Relaxed structures from a DFT study of a Si vacancy near the interface of SiO2 on 4H-SiC(1-100)

They can include metastable forms and reference structures, such as a clean host or a free molecule. Learned potentials proposed many of the starting structures, and made any amorphous part.

A periodic cell (C160H8O138Si223, charge -1, net moment 1 μB), relaxed in HSE06:
529
Lattice="12.3112 10.0772 0 -12.3112 10.0772 0 -0.1149 0.7693 25.09" pbc="T T T"
Si -4.68 5.166 0.2
C -4.539 7.069 0.211
C 7.772 7.073 0.207
C -7.695 7.189 0.169
C 1.509 7.188 0.225
C 4.621 7.511 0.158
H -9.266 10.032 0.191
H 3.031 10.037 0.197
Si -4.688 15.249 0.193
Si 4.535 15.355 0.19
Si 1.506 5.284 0.263
Si 1.487 15.371 0.333
C 1.499 17.258 0.254
Si -1.551 5.143 0.364
C -1.56 7.036 0.373
Si -1.555 15.221 0.372
C -1.563 17.112 0.375
Si 3.046 2.773 1.074
C -3.153 4.545 1.143
Si -9.245 7.761 1.141
Si -6.136 7.768 1.069
Si 3.059 7.76 1.129
Si 6.189 7.788 1.06
Si 3.035 12.863 1.138
C 6.083 14.662 1.071
Si -3.109 2.701 1.245
Si 0.004 2.654 1.165
C -0.005 4.539 1.181
Si -3.084 7.753 1.209
Si -0.011 7.754 1.177
Si 9.222 7.756 1.21
C -9.259 9.624 1.212
C -6.131 9.647 1.181
C -3.108 9.646 1.201
C -0.068 9.638 1.211
C 3.04 9.645 1.223
C 6.188 9.687 1.164
C 9.203 9.655 1.197
Si -6.206 12.739 1.16
Si -0.01 12.729 1.178
Si -3.121 12.774 1.249
Si 6.113 12.782 1.164
C -6.034 14.567 1.229
C -3.143 14.62 1.153
C -0.001 14.614 1.193
C 3.043 14.755 1.2
Si -0.025 17.836 1.192
C -0.068 19.71 1.208
C 2.873 4.595 1.296
C 1.54 2.073 2.035
Si -7.71 10.279 2.032
Si 4.602 10.284 2.026
C -7.755 12.169 2.011
C 1.535 12.17 2.047
C 4.561 12.185 2.015
C -1.554 2.082 2.085
Si -10.804 10.27 2.051
Si -4.632 10.256 2.109
Si -1.578 10.261 2.11
Si 1.501 10.277 2.058
Si 7.679 10.281 2.1
Si 10.735 10.266 2.106
C -4.657 12.142 2.097
C -1.559 12.157 2.089
C 7.65 12.175 2.088
Si -6.192 5.221 2.888
Si -3.12 5.212 2.924
Si -0.013 5.199 2.945
Si 6.127 5.226 2.921
C -6.154 7.117 2.869
C -0.014 7.102 2.943
C 3.066 7.141 2.923
C 6.159 7.125 2.863
Si -3.123 15.289 2.932
C 3.062 17.215 2.93
Si 3.058 5.257 2.97
C -3.095 7.107 2.96
Si -0.021 15.279 2.961
Si 3.054 15.329 2.96
C -3.095 17.187 2.961
C -0.019 17.178 2.953
Si -1.557 2.706 3.84
Si 1.525 2.707 3.808
C -4.659 4.598 3.813
C -1.573 4.593 3.823
C 4.595 4.604 3.827
Si -4.638 7.734 3.822
Si -1.551 7.73 3.838
Si 1.523 7.745 3.824
Si 7.672 7.74 3.818
Si -7.699 7.754 3.791
Si 4.613 7.756 3.782
C -10.803 9.632 3.832
C -7.708 9.639 3.815
C 1.506 9.636 3.834
C 4.605 9.646 3.811
Si -7.734 12.789 3.793
Si -4.65 12.784 3.844
Si -1.562 12.781 3.846
Si 1.52 12.786 3.825
Si 4.579 12.789 3.804
Si 7.664 12.788 3.841
C -4.645 14.674 3.844
C -1.573 14.669 3.831
C 4.594 14.679 3.816
Si -1.556 17.811 3.843
Si 1.52 17.825 3.831
C 1.513 4.597 3.866
C -4.634 9.618 3.864
C -1.566 9.62 3.866
C 7.678 9.629 3.854
C 10.745 9.622 3.863
C 1.52 14.675 3.854
Si -0.022 0.187 4.725
C -0.019 2.082 4.714
Si -9.256 10.264 4.701
Si -6.18 10.266 4.713
Si -3.099 10.258 4.742
Si -0.023 10.261 4.729
Si 3.056 10.262 4.7
Si 6.132 10.267 4.71
Si 9.213 10.262 4.737
C -9.259 12.159 4.702
C -6.194 12.159 4.697
C -3.101 12.155 4.731
C -0.022 12.159 4.719
C 3.052 12.159 4.705
C 6.121 12.161 4.696
C 9.211 12.159 4.725
Si -4.646 5.227 5.591
Si -1.568 5.225 5.597
Si 1.507 5.226 5.625
Si 4.593 5.229 5.593
C -7.708 7.124 5.579
C -4.638 7.117 5.599
C -1.558 7.116 5.614
C 1.516 7.122 5.612
C 4.603 7.127 5.576
C 7.674 7.121 5.598
Si -4.639 15.305 5.607
Si -1.568 15.303 5.605
Si 1.511 15.305 5.623
Si 4.594 15.306 5.588
C -1.559 17.194 5.617
C 1.517 17.198 5.615
Si -3.095 2.707 6.493
Si -0.029 2.708 6.482
C -3.101 4.596 6.485
C -0.042 4.597 6.506
C 3.056 4.598 6.503
Si -9.248 7.744 6.484
Si -6.173 7.747 6.476
Si -3.097 7.744 6.492
Si -0.025 7.742 6.503
Si 3.063 7.743 6.481
Si 6.137 7.747 6.474
C -9.26 9.632 6.482
C -6.175 9.633 6.485
C -3.092 9.632 6.511
C -0.026 9.631 6.503
C 3.052 9.632 6.481
C 6.136 9.635 6.483
C 9.219 9.634 6.507
Si -9.264 12.784 6.468
Si -6.183 12.783 6.46
Si -3.096 12.784 6.498
Si -0.03 12.785 6.487
Si 3.047 12.783 6.472
Si 6.129 12.783 6.46
C -6.185 14.671 6.476
C -3.096 14.673 6.498
C -0.037 14.674 6.505
C 3.058 14.674 6.5
C 6.125 14.67 6.469
Si -3.099 17.823 6.493
Si -0.026 17.821 6.505
C -0.025 19.708 6.501
C -7.72 12.156 7.327
C 4.593 12.156 7.327
C -1.555 2.089 7.397
C 1.501 2.081 7.357
Si -10.8 10.264 7.373
Si -7.718 10.262 7.353
Si -4.635 10.265 7.371
Si -1.555 10.267 7.398
Si 1.511 10.263 7.374
Si 4.593 10.261 7.352
Si 7.676 10.265 7.368
Si 10.756 10.268 7.394
C -4.643 12.158 7.355
C -1.555 12.166 7.401
C 1.501 12.157 7.359
C 7.669 12.159 7.353
C -6.164 7.118 8.245
C 6.146 7.118 8.245
Si -6.187 15.303 8.237
Si 6.125 15.303 8.233
Si -3.099 5.229 8.261
Si -0.049 5.226 8.283
Si 3.055 5.224 8.283
C -3.097 7.122 8.269
C -0.036 7.119 8.29
C 3.064 7.119 8.271
Si -3.096 15.307 8.269
Si -0.047 15.304 8.284
Si 3.057 15.301 8.283
C -3.097 17.2 8.27
C -0.035 17.197 8.29
C 3.064 17.195 8.272
Si 1.489 2.698 9.122
C -4.653 4.596 9.095
C 1.49 4.589 9.149
Si -7.686 7.733 9.14
Si -4.633 7.75 9.148
Si 4.624 7.733 9.139
Si 7.677 7.75 9.147
C -7.712 9.617 9.12
C -4.627 9.635 9.143
C 4.599 9.617 9.118
C 7.684 9.635 9.14
Si -7.716 12.783 9.075
Si -4.645 12.787 9.119
Si 1.49 12.775 9.124
Si 4.596 12.783 9.075
Si 7.667 12.787 9.117
C -4.652 14.674 9.098
Si -1.556 2.714 9.182
C -1.583 4.606 9.212
C 4.61 4.595 9.169
Si -1.578 7.749 9.182
Si 1.515 7.743 9.151
C -10.807 9.63 9.153
C -1.551 9.638 9.177
C 1.504 9.63 9.155
C 10.76 9.639 9.174
Si -1.556 12.791 9.185
C -1.58 14.683 9.217
C 1.492 14.666 9.15
C 4.611 14.672 9.166
Si -1.578 17.827 9.182
Si 1.516 17.821 9.152
C -9.257 12.124 9.906
C 3.056 12.124 9.906
Si -9.248 10.228 10.003
Si 3.063 10.227 10.003
Si -6.18 10.265 9.987
Si -3.092 10.276 10.042
Si 6.131 10.266 9.985
Si 9.219 10.276 10.038
C -6.2 12.148 9.952
C 6.112 12.148 9.952
C -3.113 12.159 10.017
C 9.198 12.159 10.015
C -0.012 2.098 10.103
Si -0.02 10.271 10.083
C -0.011 12.175 10.106
Si -0.02 20.348 10.079
Si -4.661 5.235 10.838
Si -4.662 15.313 10.841
Si 1.481 5.235 10.912
C -7.643 7.114 10.926
C -4.629 7.135 10.932
C 1.518 7.126 10.928
C 4.666 7.114 10.925
C 7.681 7.135 10.93
Si 1.482 15.313 10.914
C 1.519 17.203 10.93
Si 4.648 5.22 10.976
Si -1.595 5.257 11.015
C -1.601 7.151 10.99
Si -1.594 15.335 11.02
Si 4.65 15.298 10.974
C -1.6 17.229 10.99
Si -9.275 12.777 11.601
Si 3.037 12.777 11.601
C 3.032 4.588 11.735
Si -6.243 12.754 11.702
Si 6.069 12.754 11.701
C 3.035 14.665 11.735
C -3.192 4.566 11.778
Si 3.11 7.696 11.767
Si -6.134 7.807 11.825
Si -0.03 7.762 11.804
Si 6.176 7.807 11.821
C -9.235 9.569 11.786
C 3.076 9.569 11.786
C -6.172 9.68 11.753
C -3.088 9.698 11.832
C 6.14 9.68 11.75
C 9.222 9.698 11.826
Si -3.101 12.765 11.786
Si 9.21 12.764 11.784
C -6.104 14.626 11.848
C -3.193 14.644 11.783
C 6.208 14.627 11.847
Si -0.03 17.839 11.804
Si 3.112 17.774 11.767
Si -0.013 2.752 11.915
C -0.047 4.649 11.92
Si -3.137 7.822 11.868
C -0.017 9.626 11.88
Si -0.012 12.829 11.918
C -0.045 14.726 11.926
Si -3.138 17.899 11.863
C -0.017 19.703 11.877
C 1.615 2.052 12.643
Si -7.718 10.282 12.64
Si 4.594 10.281 12.639
C 1.616 12.13 12.643
C -7.797 12.171 12.581
C -4.707 12.2 12.626
C 4.516 12.17 12.58
C 7.605 12.2 12.625
C -1.575 2.087 12.704
Si -10.74 10.224 12.679
Si 1.572 10.224 12.682
Si -4.662 10.335 12.659
Si 7.65 10.334 12.657
C -1.575 12.166 12.707
Si -1.548 10.294 12.786
Si 10.762 10.292 12.778
O -3.618 4.943 13.131
O -3.62 15.017 13.137
O 3.277 6.922 13.218
O 3.283 17 13.219
O -0.079 7.101 13.303
O -0.076 17.177 13.304
Si 2.98 5.334 13.438
O 6.383 7.506 13.448
Si 2.988 15.412 13.437
O -5.925 7.509 13.453
O -3.341 7.571 13.498
Si -5.162 14.52 13.509
Si 7.154 14.523 13.508
O -3.343 17.645 13.492
Si 0.074 5.506 13.606
Si 0.081 15.584 13.613
H -1.642 2.475 13.729
H -1.642 12.556 13.731
O 2.12 2.526 13.923
O 2.121 12.607 13.923
O -4.998 12.909 13.864
O 7.315 12.912 13.863
H -7.678 9.831 14.046
H 4.635 9.831 14.044
Si -8.553 12.858 14.113
Si 3.761 12.857 14.111
O 1.555 5.248 14.179
O -10.582 9.721 14.211
O -4.702 9.732 14.174
O 1.733 9.724 14.214
O 7.609 9.728 14.171
O 1.565 15.328 14.182
O 3.99 4.405 14.312
Si -4.654 8.106 14.326
Si 7.654 8.101 14.319
O 10.814 9.822 14.348
O 3.999 14.48 14.311
O -1.49 9.838 14.361
O -5.676 5.117 14.846
O -0.937 5.09 14.792
O -5.696 15.187 14.842
O -0.916 15.169 14.812
O -8.121 12.168 15.48
O 4.185 12.164 15.479
O 2.795 7.751 15.736
Si 1.766 9.009 15.66
O 2.784 17.825 15.739
Si 1.758 19.085 15.657
O -4.656 7.835 15.919
O 7.653 7.823 15.908
Si -1.125 9.423 15.889
O 0.233 18.608 15.946
Si -1.131 19.489 15.876
O 0.238 8.54 15.952
O -1.313 3.094 16.43
Si -0.993 4.678 16.355
O -7.249 6.413 16.438
O 5.078 6.421 16.448
Si -0.97 14.762 16.376
Si -6.215 15.24 16.368
Si 6.095 15.244 16.364
O -1.287 13.178 16.458
O -2.355 8.686 16.6
O -2.355 18.747 16.59
O -10.03 10.103 16.742
O 2.29 10.103 16.745
Si -8.331 7.532 16.825
Si 3.987 7.535 16.828
O -0.802 10.704 16.796
O 11.505 10.701 16.766
Si -8.134 12.921 16.916
Si 4.195 12.915 16.913
O 5.479 13.866 16.942
O -6.854 13.879 16.958
O 2.917 3.834 17.095
O 0.429 4.923 17.118
O -2.208 5.439 17.079
O -7.692 9.028 17.081
O 4.629 9.031 17.079
O 2.953 13.929 17.11
O 0.453 15.005 17.147
O -2.181 15.526 17.101
Si -3.805 8.361 17.235
Si 8.502 8.353 17.222
O -4.883 15.333 17.224
O -4.908 5.288 17.25
Si -0.654 2.035 17.46
Si -0.617 12.116 17.477
O 0.885 2.429 17.736
Si 3.597 10.148 17.716
Si -8.723 10.152 17.711
O 0.932 12.502 17.72
Si 1.499 3.926 17.849
O 7.779 9.644 17.933
O -8.132 11.646 17.919
O 4.188 11.646 17.921
Si 1.531 14 17.852
Si -3.531 5.534 18.003
O -4.534 9.642 17.964
Si -3.524 15.606 18.001
O 3.255 7.114 18.209
O 3.256 17.187 18.214
O -3.638 7.144 18.327
O -3.653 17.215 18.317
O -1.365 2.113 18.896
O -1.279 12.224 18.935
O -3.466 4.367 19.142
O -3.453 14.443 19.142
O -9.123 9.599 19.179
O 3.198 9.597 19.183
O 1.769 4.357 19.368
O 1.803 14.404 19.388
Si -4.31 10.211 19.504
Si 7.99 10.203 19.479
Si -8.986 8.024 19.553
Si 3.322 8.015 19.558
O -2.743 9.799 19.642
O 9.555 9.777 19.63
O -4.443 11.87 19.784
O 7.843 11.865 19.753
O -7.513 7.776 20.154
O 4.794 7.766 20.154
Si -3.784 13.341 20.319
Si 8.508 13.325 20.302
O 2.048 7.633 20.435
O -0.637 8.18 20.365
O 6.983 9.312 20.424
O -0.633 18.243 20.368
Si -1.094 2.161 20.496
O -5.323 9.319 20.462
Si -1.052 12.254 20.539
O 2.065 17.706 20.451
Si -1.658 9.386 20.764
Si -1.667 19.454 20.752
O 0.106 3.114 20.931
Si 1.163 4.339 20.878
Si 1.197 14.422 20.886
O 0.36 5.756 21.046
O 11.498 10.729 21.025
O 0.177 13.177 21.022
O -2.471 2.77 21.081
Si 0.597 7.352 21.073
Si -6.219 8.074 21.071
Si 6.081 8.085 21.07
O -0.807 10.74 21.06
O -2.429 12.89 21.088
O 0.395 15.827 21.062
Si 0.604 17.435 21.077
O -5.397 6.683 21.248
O 6.906 6.702 21.276
O -4.555 14.276 21.428
O 7.746 14.267 21.425
O 2.321 4.054 21.948
O -2.653 8.98 21.962
O 9.665 8.977 21.962
O 2.423 14.226 21.961
Si -4.531 5.65 22.167
Si -4.551 15.732 22.183
O -3.093 6.429 22.351
O -3.1 16.508 22.353
O -6.834 8.35 22.531
O 5.495 8.478 22.505
O 0.631 7.923 22.571
O 0.636 17.977 22.584
Si -2.948 7.887 23.08
O -9.372 8.973 23.141
O 2.928 9.069 23.079
Si -2.95 17.962 23.079
Si 2.818 4.578 23.441
O 4.072 5.482 23.517
Si 2.74 14.587 23.509
Si 1.424 8.814 23.637
Si -7.834 8.933 23.632
Si 4.466 9.065 23.572
O -5.003 5.473 23.723
O -11.549 10.296 23.702
O 0.756 10.316 23.699
O 4.968 10.634 23.691
O -4.975 15.527 23.739
Si 1.41 18.871 23.662
O -7.33 10.487 23.763
O 4.09 15.496 23.771
O 1.417 5.376 23.899
O -4.318 8.231 23.926
O 8 8.245 23.93
O 10.498 10.941 23.913
O -4.652 10.965 23.884
O -1.816 10.951 23.919
O 7.66 10.997 23.876
O 1.459 15.499 23.926
H -1.634 5.499 24.043
O -1.675 8.112 24.058
H -1.62 15.571 24.052
O -1.67 18.18 24.058
Si -0.325 1.038 24.582
O 2.875 3.28 24.551
Si -0.327 11.119 24.587
Si -6.126 11.189 24.577
Si 6.183 11.241 24.556
Si -3.237 11.284 24.629
Si 9.08 11.289 24.622
O 2.859 13.344 24.583
O -0.101 2.648 24.785
O -0.092 12.737 24.791
O -6.321 12.789 24.773
O 5.996 12.848 24.769
O -3.227 12.902 24.842
O 9.095 12.908 24.837
